Computed values

formula, symmetry, case, functional, remark, Φ [eV]
titanium monoaluminide, "P4/mmm, #123", "substrate-free layer, 0.42 nm thick, parallel to the (110) plane, indices of the four-atom cell, 3 atomic layers, both faces Al-terminated", PBEsol on rescaled r2SCAN geometries, this method missed its lab check on elements' work functions, 4.39
molybdenum monophosphide, "P-6m2, #187", "free-standing [0001] nanowire (d = 1.18 nm), 24 atoms per repeat, as Mo12P12", RPBE on rescaled r2SCAN geometries, this method missed its lab check on elements' work functions, 4.50